DFT results

- Ti(CH3)2Cp2 adsorbed on Si-terminated C49-TiSi2(021) (axes a < c < b): rev-vdW-DF2 shortest C-Si distance (adsorbate C, surface Si) 1.93 Å, shortest C-Ti distance (adsorbate C, surface Ti) 2.67 Å, shortest H-Ti distance (adsorbate H, surface Ti) 2.13 Å, largest Ti-C bond length inside the adsorbate 2.61 Å, maximum C-C bond length within the adsorbate 1.43 Å
- CH2CHCHCH2 adsorbed on Si-terminated tetragonal MoSi2(112): rev-vdW-DF2 shortest C-Si distance (adsorbate C, surface Si) 1.96 Å, maximum C-C bond length within the adsorbate 1.48 Å
- SiI3CH2CHCH2 adsorbed on Ni/Si-terminated NiSi(111): rev-vdW-DF2 shortest C-Si distance (adsorbate C, surface Si) 1.93 Å, carbon–carbon bond length in the adsorbate 1.54 Å, C-Si bond length of the adsorbed species 1.90 Å, largest Si-I bond length inside the adsorbate 2.48 Å
- adsorbed CH3C(CH2)N on Si-terminated NiSi2(111): rev-vdW-DF2 shortest C-Si distance (adsorbate C, surface Si) 1.95 Å, shortest N-Si distance (adsorbate N, surface Si) 1.76 Å, shortest N-Ni distance (adsorbate N, surface Ni) 2.02 Å, largest C-H bond length inside the adsorbate 1.11 Å, maximum C-C bond length within the adsorbate 1.50 Å, C-N bond length of the adsorbed species 1.29 Å